Computed values

Compound & Symmetry & Case & Functional & Remark & Result \\
\hline
DyNd₂Tl₃Te₆ & C2/m & - & r²SCAN+rVV10 & - & band centre from the valence band top (filled shells, Te 5s) -11.14 eV; electrons per atom (filled shells, Te 5p) 4.5; band centre from the valence band top (filled shells, Te 5p) -2.61 eV \\
Ga₂Ba₃Te₆ & C2/c & - & r²SCAN+rVV10 & - & energy above hull 37 meV/atom; cohesive energy 3.85 eV/atom; density 5.44 g/cm³; formation energy with spin-orbit coupling -1.318 eV/atom \\
MgRh2Al & P4/mmm & - & r²SCAN & - & electrons per atom (filled shells, Rh 4d) 8.7; band centre from the Fermi level (filled shells, Rh 4d) -2.32 eV; electrons per atom (filled shells, Al 3p) 2.1; band centre from the Fermi level (filled shells, Al 3p) -3.70 eV \\
TiMnBa₂Se₆ & P3̄m1 & - & r²SCAN+rVV10 & elastically unstable & density 5.56 g/cm³ \\
AuSb & P6₃/mmc & - & r²SCAN & - & states at Fermi level with spin-orbit coupling 0.41 per eV per atom \\
Ruddlesden–Popper Ti₂Sr₃O₇ & - & - & r²SCAN & - & shear modulus 92.7 GPa; Young's modulus 232 GPa; Poisson ratio 0.25; density 5.04 g/cm³; hydrostatic bulk modulus 154 GPa; universal anisotropy index 0.05 \\
MoOSeCl7 & P-1 & - & r²SCAN+U+rVV10 & - & distance to the next valence band of its spin 0.48 eV \\
C₁₀H₁₁F₃O₂S & P2₁ & - & r²SCAN+rVV10 & - & electron mass (along c) 1.4 m_e; electron mass (along b) 1.6 m_e; electron mass (normal to the bc plane) 41 m_e \\
IrAgBi6 & C2/m & 193Ir Mössbauer spectrum & r²SCAN+rVV10 & - & isomer shift against Ir metal (Ir) -0.55 mm/s \\
CdV2O6 & Pbcn & - & r²SCAN & - & formation energy -2.28 eV/atom \\
Zn₂CdAsI₃ & Pm & - & r²SCAN+rVV10 & - & distance to the next valence band 0.04 eV \\
CuAsO₂ & P1̄ & - & r²SCAN+rVV10 & - & electron effective mass 1.00 m_e \\